a-InGaZnO4 with 6.9 surface OH sites per nm², band of the bend of NH bonded to C and Si (the lower in wavenumber of 2 such; one mode per cell) at the reacting site before the step O-H* + O-SiH2(NHtBu)* → (O)2SiH2* + tBuNH2 (earlier: SiH2(NHtBu)2 binds at O-H and loses NHtBu as tBuNH2), lateral cell size 1.2 nm² by r2SCAN+rVV10 (remark: not checked against measurements; one small patch, and a learned potential made the glass) => infrared band strength per cell for out-of-plane polarisation 0.0 km/mol
bare Ru(0001), band of the C-H stretch of CH3 bonded to Si (the lower in wavenumber of 2 such; one mode per cell) at the reacting site after the step SiMe3* → SiMe2* + Me* (earlier: SiMe3(NMe2) dissociates at its bond to NMe2), 1.0 nm² cell by r2SCAN+rVV10 (remark: not checked against measurements; the product may have lower forms) => infrared band strength per cell for out-of-plane polarisation 0.0 km/mol
α-cristobalite SiO2(101) surface with 4.9 single silanol groups per nm², band of the O-H stretch of hydrogen-bonded OH bonded to Hf and Si (one mode per cell) at the reacting site before the step O-HfCl3* + NH3 → O-HfCl2(NH2)* + HCl (earlier: HfCl4 binds at O-H and loses Cl as HCl), lateral cell size 1.6 nm² by r2SCAN+rVV10 (remark: not checked against measurements) => infrared band strength per cell for out-of-plane polarisation 0.4 km/mol
bare molybdenum (110) substrate, band of the symmetric Mo-F stretch of F bonded to three Mo (one mode per cell) at the reacting site before the step WF5* → WF4* + F* (earlier: WF6 dissociates at its bond to F), lateral cell size 1.1 nm² by PBEsol (remark: not checked against measurements) => infrared band strength per cell for out-of-plane polarisation 1.8 km/mol
hydroxylated α-Al2O3(0001) surface with 15.3 bridging OH groups per nm², band of the Al-O stretch of OH bonded to two Al and Hf (the higher in wavenumber of 2 such; one mode per cell) at the reacting site before the step O-H* + (O)2HfCl2* → (O)3HfCl* + HCl (earlier: HfCl4 binds at O-H and loses Cl as HCl, then the grafted group loses Cl as HCl to another O-H), lateral cell size 1.4 nm² by PBEsol (remark: not checked against measurements; less sure, as it couples to atoms that were held; rough, from few k-points) => integrated IR absorption intensity per cell, summed over both in-plane polarisations 74 km/mol
(-111)-oriented monoclinic ZrO2 with a bare surface, band of the rock of CH3 bonded to Si (mixed with the antisymmetric Si-C stretch of CH3 bonded to Si; the lower in wavenumber of 2 such; 2 modes per cell) at the reacting site after the step SiMe3(NMe2) → SiMe3* + NMe2*, lateral cell size 1.3 nm² by PBEsol (remark: not checked against measurements; the product may have lower forms; rough, from few k-points) => integrated IR absorption intensity per cell, summed over both in-plane polarisations 94 km/mol
β-Si3N4(0001) (NH2: 6.0 nm⁻², NH: 6.0 nm⁻²), band of the symmetric Si-N stretch of NH bonded to two Si (mixed with the motion of the slab's own bonds; one mode per cell) at the reacting site after the step N-H* + SiCl4 → N-SiCl3* + HCl, lateral cell size 1.5 nm² by PBEsol (remark: not checked against measurements; the product may have lower forms; less sure, as it couples to atoms that were held; rough, from few k-points) => integrated IR absorption intensity per cell, summed over both in-plane polarisations 49 km/mol
otherwise hydrogen-terminated Si(111) surface, band of the umbrella of SiH3 bonded to Si (one mode per cell) at the reacting site after the step Si2H6(g) → Si2H5* + H* (at two neighbouring top atoms (bare Si and bare Si)), lateral cell size 1.2 nm² by rev-vdW-DF2 (remark: not checked against measurements; the product may have lower forms) => infrared band strength per cell for out-of-plane polarisation 36 km/mol
clean Si0.5Ge0.5(001)-2×1, band of the bend of SiH bonded to Ge and two Si (2 modes per cell) at the reacting site after the step AsH3(g) → AsH2* + H* (at the two atoms of one dimer (bare Si and bare Si)), lateral cell size 2.5 nm² by rev-vdW-DF2 (remark: not checked against measurements; the product may have lower forms) => infrared band strength per cell for out-of-plane polarisation 0.0 km/mol
Ge(111), with one H on each top Ge atom, band of the rock of CH3 bonded to N (mixed with the antisymmetric N-C stretch of CH3 bonded to N; the 3rd highest in wavenumber of 3 such; 6 modes per cell) at the reacting site after the step Ge-H* + Hf(NMe2)4 → Ge-Hf(NMe2)3* + HNMe2, 1.2 nm² cell by rev-vdW-DF2 (remark: not checked against measurements; the product may have lower forms) => infrared band strength per cell for out-of-plane polarisation 0.4 km/mol
hydroxylated m-HfO2(001) with 7.6 bridging OH/nm², band of the O-H stretch of OH bonded to two Hf (the higher in wavenumber of 2 such; one mode per cell) at the reacting site after the step O-H* + O-MoO2Cl* → (O)2MoO2* + HCl (earlier: MoO2Cl2 binds at O-H and loses Cl as HCl), lateral cell size 1.1 nm² by PBEsol (remark: not checked against measurements; the product may have lower forms) => infrared band strength per cell for out-of-plane polarisation 14 km/mol
NH2/H-terminated AlN(10-10) (one NH2 on each surface Al, one H on each surface N), band of the antisymmetric Hf-N stretch of NH2 bonded to Hf (2 modes per cell) at the reacting site before the step N-H* + N-Hf(NH2)3* → (N)2Hf(NH2)2* + NH3 (earlier: HfCl4 binds at N-H and loses Cl as HCl, then NH3 replaces the grafted group's Cl with NH2, releasing HCl (three times)), lateral cell size 0.9 nm² by PBEsol (remark: not checked against measurements; another conformer than in r2SCAN+rVV10; less sure, as it couples to atoms that were held; rough, from few k-points) => integrated IR absorption intensity per cell, summed over both in-plane polarisations 360 km/mol